Calculated properties

GdZnPO (R-3m) by r2SCAN meta-GGA => modulus of rigidity 60 GPa, Young's modulus of elasticity 152 GPa